Task: estimate the rev-vdW-DF2 result for a sheet of CrSeTe (P3m1) (2 layers).
Answer: nearest-neighbor distance averaged over all atoms 2.542 Å, thickness excluding van der Waals radii 9.330 Å and mean interlayer distance 6.202 Å